Simulation summary

* NiTiZr2 in P4/mmm, No. 123: MS1 density of states N(E) averaged over approximately E_F ± 0.4 eV 1.060 states/eV per atom